DFT results

When a neutral vacant strontium site in rhombohedral ZnPdSr₂ (space group R3m) is calculated with r²SCAN+rVV10, the vacancy-induced Δμ_tot is 0.11 μB.
When a neutral vacant iron site in tetragonal Pd₆FeMn (space group P4/mmm) is calculated with r²SCAN, the vacancy-induced Δμ_tot is -3.21 μB.
When a neutral vacant copper site in tetragonal Cu₂AgSbSe₄ (space group I4̄2m) is calculated with r²SCAN, the vacancy-induced Δμ_tot is 0.00 μB.
We ran r²SCAN on a neutral S vacancy in BiSc3S6 (space group P21/m) and found that its vacancy-induced Δμ_tot is 0.00 μB.
When a neutral vacant zinc site in rhombohedral GaZnAsS (space group R3m) is calculated with r²SCAN+rVV10, the vacancy-induced Δμ_tot is 0.00 μB.
When a neutral vacant oxygen site in rhombohedral Mn₂Li₂O₃ (space group R3̄m) is calculated with r²SCAN+U, the vacancy-induced Δμ_tot is 0.00 μB.
We ran r²SCAN+U on a neutral O vacancy in NiGe(BO3)2 (space group R-3) and found that its vacancy-induced Δμ_tot is 0.00 μB.
We ran r²SCAN on a neutral vacant silver site in tetragonal CdAg₂GeTe₄ (space group I4̄) and found that its vacancy-induced Δμ_tot is 0.00 μB.